First-principles data

With RPBE ΔSCF on r2SCAN+rVV10 geometries, we obtain for a surface Ir atom (bonded to 9 Ir, and to Br of the adsorbate; 1.2 Å below the adsorbate-free surface's top heavy atom; one of 2 alike) beside intact adsorbed TiBr4 on Ir(111) surface with a 1/4 ML (2×2) oxygen overlayer in fcc hollow sites (adsorption density 0.98 nm⁻²) (remark: its lab check passed, but had no case like this; at best metastable, as a reacted form is lower; a bond of the surface opens) a core-level Ir 4f7/2 binding energy (from the Fermi level, calibrated to one measured line) of 60.44 eV and a core-level Ir 4f7/2 binding-energy shift (relative to the substrate's own line) of -0.36 eV.
With PBE0-D3(BJ)/SMD//B3LYP-D4, we obtain for the aqueous cleavage of the Si-N bond of Si(OH)F2-NHSiH3 (a cluster model of silicon nitride) by H3PO4 with H3O⁺ (3 further explicit waters, etchant at 1 mol/L, its parts already together, associative path) (remark: this method missed its lab check; ωB97M-V's Si-N barriers are far below those from measured etch rates) a Gibbs energy barrier at 25 °C (largest rise from the reactants or any minimum reached first) of 54.5 kJ/mol and a log10 of the Eyring rate per bond in s⁻¹ (25 °C, 1 mol/L of preassociated etchant) of 3.3.
With r2SCAN with half a core hole, we obtain for an O atom (neighbours In at 2.06 Å (which has 5 O), In at 2.11 Å (5 O), In at 2.14 Å (6 O)) in amorphous In-Ga-O with In:Ga = 1:1 (quenched sample no. 8, free of defects, convolved with a 1 eV broadening function, energies calibrated on the observed peak of ZnO) (remark: not checked against measurements; a learned potential made the glass) a peak cross-section of the O K-edge absorption (1st of 2 peaks) of 1.13 Mb and a peak cross-section of the O K-edge absorption (2nd of 2 peaks) of 0.90 Mb.
Calculations on a calcium-for-gallium substitution (Ca_Ga) in β-gallium oxide (q = +1, S = 1, 6-coordinate Ga site, mean Ga–O distance 2.00 Å, near-C1 symmetry) with PBEsol on HSE06 geometries yield a net spin on all the Ca atoms of 0.00 electrons, a net spin on all the Ga atoms of -0.03 electrons and a net spin on all the O atoms of 2.03 electrons.